First-principles data

We ran r2SCAN+SOC on a Bi-for-Ru substitution in WC-type RuB (1/18 substitution) and found that its density of states within about 0.4 eV of the Fermi energy is 0.306 states/eV per atom.